DFT results

Q: What does DFT-HSE06 give for C16H8F8I4S2 (#2)?
A: The calculated energy gap is 4.13 eV.

Q: What does DFT-r2SCAN give for SrRu2Ge2 (Fddd)?
A: The nearest-neighbour Ru–Ge distance is 2.38 Å and the nearest-neighbour Sr–Ge distance is 3.33 Å.